Calculated properties

r2SCAN molecular dynamics run on (101) surface of α-cristobalite SiO₂ bearing 4.9 single silanols per nm², with 4.9 HCl per nm² added, recoil ejection of HCl from the surface, 1.63 nm² cell at 0 K, HCl (no covalent bonds to the surface, H 0.34 Å under the highest atom) kicked as a whole along the outward normal (remark: not checked against measurements) finished: outward kinetic energy left to the HCl once it has escaped (estimated after a recoil of 0.6858 eV) = 0.05 eV, outward kinetic energy left to the HCl once it has escaped (estimated after a recoil of 1.143 eV) = 0.59 eV